Pd$_{3}$Zn (space group Pm$\bar{3}$m, cubic)
functional: mBEEF
mean Fermi velocity: 3.755 10⁵ m/s

ordered Ta$_{0.5}$Nb$_{0.5}$Mn (space group P4/mmm, tetragonal), cell parameters taken from HfNbMn$_{2}$
functional: GGA-PBEsol
remark: doubtful
mean Fermi velocity: 4.404 10⁵ m/s

NbRhAl$_{2}$ (space group P4/mmm, tetragonal)
functional: rev-vdW-DF2
remark: doubtful
mean Fermi velocity: 4.841 10⁵ m/s

Nb$_{2}$PtPd (space group P4/mmm, tetragonal)
functional: HSEsol+SOC
remark: doubtful
mean Fermi velocity: 6.216 10⁵ m/s

nickel trialuminide (space group Pmmm, orthorhombic)
functional: BEEF-vdW
remark: doubtful
mean Fermi velocity: 7.041 10⁵ m/s

MgZr$_{3}$ (space group I4/mmm, tetragonal), (001) in-plane biaxial strain of +1.5%
functional: r2SCAN+D3(BJ)
remark: doubtful
mean Fermi velocity: 2.385 10⁵ m/s

HfGe (space group Cmcm, orthorhombic)
functional: r2SCAN-L
remark: doubtful
mean Fermi velocity: 4.242 10⁵ m/s

TiRhPtAl (space group I$\bar{4}$m2, tetragonal)
functional: GGA-PBEsol
mean Fermi velocity: 2.822 10⁵ m/s
shear modulus (Hill average): 84.21 GPa
Young's modulus (Hill average): 223.6 GPa
elastic constant C11: 280.9 GPa
elastic constant C12: 192.6 GPa
elastic constant C13: 168.3 GPa